NaBr (Fm-3m), on the lattice of AgBr by WC → calculated band gap 4.62 eV [lab value: unstrained NaBr (rock-salt, Fm-3m): band gap = 7.5 eV (approximate)]
CdZn₃S₂Te₂ (P4̄m2), (001) biaxial strain, ε = -1.6% by HSE06@PBE → calculated band gap 1.49 eV
Li₇TaO₆ (R3) by PBEsol → calculated band gap 4.43 eV
WReO6 (P4/mmm), +1.5% biaxial strain in the (110) plane by PBEsol → calculated band gap 0.00 eV
CaZn₂P₂ (P3̄m1), (0001) biaxial strain, ε = +1% by PBEsol+D3(BJ) → calculated band gap 0.64 eV
GaAlSb₂ (R3m), (0001) biaxial strain, ε = -1.2% by LDA → calculated band gap 0.27 eV
sodium iodide (Fm3̄m), (111) biaxial strain, ε = +1% by GW (G0W0 from PBE) → calculated band gap 5.56 eV [lab value: unstrained NaI (Fm-3m): band gap = 5.9 eV]
cubic Sb₂Pb₂O₇, uniaxial strain ε = +1% along [110] by PBE → calculated band gap 0.00 eV
iron monoboride (Pnma), uniaxial strain ε = -1.5% along [100] by PBEsol → calculated band gap 0.00 eV [lab value: unstrained FeB (Pnma): band gap = 0 eV (a metal, no gap)]
In₂ClI (Amm2), (001) biaxial strain, ε = +1.2% by HSE06 → calculated band gap 1.59 eV
Ge3N4 (I-43d), -1.5% biaxial strain in the (110) plane by HSE06@PBE → calculated band gap 3.16 eV
Pb₂TeS (R3̄m), (0001) biaxial strain, ε = +3% by GW (G0W0 from PBE) → calculated band gap 0.74 eV
Cd₆SSe₄Te (P3m1) by HSE03 → calculated band gap 0.60 eV
TaPt₂S₄Se₂ (P3̄m1) by SCAN → calculated band gap 0.00 eV
Sn5SSe9 (P3m1) by HSE06 → calculated band gap 1.03 eV
w-aluminium nitride, +1.5% biaxial (0001) strain at constant perpendicular cell length by GW (G0W0 from PBEsol) → calculated band gap 5.43 eV [lab value: unstrained AlN (2H, P63mc): band gap = 6.2 eV (300 K)]